DFT results

A neutral magnesium antisite on the lanthanum site (Mg_La) (site 3 of 3) in Sr-Mg-La compound SrMg6La5 (C2/m) (24-atom supercell) was studied in HSE06 hybrid DFT, where its density of electronic states g(E) within roughly 0.4 eV on either side of the Fermi level equals 0.884 states/eV per atom.